First-principles data

r2SCAN gives Sr$_{4}$MgIn$_{2}$ (R$\bar{3}$m, rhombohedral) an electric field gradient (EFG) V$_{zz}$ at magnesium nuclei of -0.04 ×10²¹ V/m², an asymmetry parameter η of the Mg EFG tensor of 0.00, a magnitude of the Mg quadrupole coupling constant of 0.198 MHz, a highest nuclear quadrupole resonance frequency of magnesium of 0.059 MHz, an electric field gradient (EFG) V$_{zz}$ at indium nuclei of -1.45 ×10²¹ V/m² and an asymmetry parameter η of the In EFG tensor of 0.00.
r2SCAN predicts that Y2Al3Sn4 (Cmce) has a G of 28.7 GPa, an elastic modulus (E) of 75.2 GPa, a Poisson ratio (ν) of 0.31, a density of 5.78 g/cc, a bulk modulus of 66.0 GPa and an elastic anisotropy (universal index) of 0.45.
r2SCAN gives ZrAg$_{9}$ (C2/m, monoclinic) a G of 33.2 GPa, an elastic modulus (E) of 90.3 GPa, a Poisson ratio (ν) of 0.36, a density of 9.96 g/cc, a bulk modulus of 108 GPa and an elastic anisotropy (universal index) of 1.4.
r²SCAN+rVV10 gives ZrSnS$_{3}$ (Pnma, orthorhombic) an electric field gradient (EFG) V$_{zz}$ at zirconium nuclei of -1.05 ×10²¹ V/m², an asymmetry parameter η of the Zr EFG tensor of 0.09, a magnitude of the Zr quadrupole coupling constant of 4.45 MHz, a highest nuclear quadrupole resonance frequency of zirconium of 1.33 MHz, an electric field gradient (EFG) V$_{zz}$ at tin nuclei of -11.8 ×10²¹ V/m² and an asymmetry parameter η of the Sn EFG tensor of 0.70.
r²SCAN+rVV10 gives Cs$_{3}$Ca$_{2}$I$_{2}$Br$_{5}$ (I4/mmm, tetragonal) a computed E$_{g}$ (direct) of 4.84 eV and a computed energy gap including spin-orbit interaction of 4.55 eV.
r²SCAN+U+rVV10 predicts that Na$_{2}$TlMnCl$_{8}$ (P$\bar{1}$, triclinic) has a Mn local moment of 3.76 Bohr magnetons.
r²SCAN+rVV10 gives C$_{15}$H$_{13}$Cl$_{3}$N$_{4}$O$_{3}$S (P$\bar{1}$, triclinic) a convex hull distance ΔE$_{hull}$ of 308 meV atom⁻¹, a cohesive energy of 4.83 eV per atom and a density of 1.63 g/cc.
r2SCAN gives Ho(SeO$_{3}$)F (P2$_{1}$/c, monoclinic) an electric field gradient (EFG) V$_{zz}$ at selenium nuclei of -36.3 ×10²¹ V/m², an asymmetry parameter η of the Se EFG tensor of 0.20, an electric field gradient (EFG) V$_{zz}$ at fluorine nuclei of 3.44 ×10²¹ V/m² and an asymmetry parameter η of the F EFG tensor of 0.58.
r2SCAN gives CaPmReN$_{4}$ (P2$_{1}$/m, monoclinic) a splitting of the top two valence bands of 0.29 eV.
r²SCAN+rVV10 predicts that Bi$_{2}$Se$_{2}$ICl (P3m1, trigonal) has an atomic volume of 32.1 Å³/atom.
r²SCAN+rVV10 gives CaZrBi$_{2}$ (R$\bar{3}$m, rhombohedral) a ρλ along the worst axis of 68.6 ×10⁻¹⁶ Ω m².
r2SCAN gives Hf$_{2}$RhAl$_{3}$ (R$\bar{3}$m, rhombohedral) an electric field gradient (EFG) V$_{zz}$ at aluminum nuclei of -1.38 ×10²¹ V/m², an asymmetry parameter η of the Al EFG tensor of 0.27, a magnitude of the Al quadrupole coupling constant of 4.88 MHz and a highest nuclear quadrupole resonance frequency of aluminum of 1.44 MHz.